Relaxed structures from a DFT study of these cases:
- cleavage on the (0001) plane of VSi2 (P6222); C40 structure
- the (0001) surface of VSi2 (P6222); C40 structure, cut between atomic planes 2.11 Å apart, with V and Si outermost on both sides

They can include metastable forms, forms that only their symmetry keeps from distorting, and reference structures, such as a clean host or a free molecule. Many lattices were held, and may come from another functional. Learned potentials proposed many of the starting structures, and made any amorphous part.

A slab (18 Si and 9 V atoms), relaxed in r2SCAN with the first 9 atoms held:
27
Lattice="4.5311 0 0 2.2656 3.9241 0 0 0 29.4" pbc="T T F"
Si 3.426 0.638 12.574
V 1.133 1.962 12.574
Si 3.37 3.286 12.574
Si 1.105 0.638 14.682
V 3.398 1.962 14.682
Si 5.692 3.286 14.682
V 2.266 0 16.79
Si 4.531 1.276 16.79
Si 2.266 2.648 16.79
Si 3.381 0.689 6.195
Si 3.416 3.235 6.195
V 1.133 1.962 6.325
Si 1.101 0.631 8.343
Si 5.696 3.294 8.343
V 3.398 1.962 8.378
V 2.266 0 10.462
Si 4.541 1.276 10.465
Si 2.256 2.648 10.465
Si 3.421 0.63 18.898
V 1.133 1.962 18.902
Si 3.376 3.295 18.898
Si 1.097 0.638 21.02
V 3.398 1.962 20.985
Si 5.7 3.286 21.02
V 2.266 0 23.038
Si 4.509 1.341 23.169
Si 2.287 2.583 23.169

A slab (18 Si and 9 V atoms), relaxed in r2SCAN with the first 6 atoms held:
27
Lattice="4.5311 0 0 2.2656 3.9241 0 0 0 31.5" pbc="T T F"
V 2.266 0 14.682
Si 4.531 1.276 14.682
Si 2.266 2.648 14.682
Si 3.426 0.638 16.79
V 1.133 1.962 16.79
Si 3.37 3.286 16.79
Si 5.353 2.668 6.284
V 3.039 1.418 6.459
V 2.248 0.042 8.344
Si 4.571 1.288 8.325
Si 2.217 2.674 8.328
Si 3.414 0.65 10.461
V 5.661 1.963 10.458
Si 3.369 3.274 10.47
Si 1.106 0.643 12.573
V 3.401 1.965 12.581
Si 5.695 3.29 12.57
Si 1.101 0.64 18.895
V 3.397 1.961 18.903
Si 5.693 3.282 18.896
V 2.265 0.002 20.979
Si 4.547 1.278 21.019
Si 2.259 2.646 21.023
Si 3.394 0.653 23.108
Si 3.411 3.294 23.119
V 5.645 1.989 23.156
Si 2.039 0.452 25.02

A slab (18 Si and 9 V atoms, net moment 4.3 μB), relaxed in r2SCAN with the first 9 atoms held:
27
Lattice="4.5311 0 0 2.2656 3.9241 0 0 0 29.4" pbc="T T F"
Si 3.426 0.638 12.574
V 1.133 1.962 12.574
Si 3.37 3.286 12.574
Si 1.105 0.638 14.682
V 3.398 1.962 14.682
Si 5.692 3.286 14.682
V 2.266 0 16.79
Si 4.531 1.276 16.79
Si 2.266 2.648 16.79
Si 3.386 0.692 6.2
Si 3.404 3.241 6.201
V 5.661 1.966 6.285
Si 1.104 0.634 8.348
Si 5.689 3.3 8.347
V 3.396 1.967 8.361
V 2.264 0.004 10.462
Si 4.534 1.28 10.464
Si 2.259 2.65 10.464
Si 3.425 0.631 18.899
V 1.135 1.959 18.902
Si 3.375 3.286 18.899
Si 1.101 0.639 21.016
V 3.401 1.957 21.002
Si 5.702 3.276 21.016
V 4.533 3.919 23.079
Si 4.509 1.327 23.162
Si 2.292 2.586 23.163
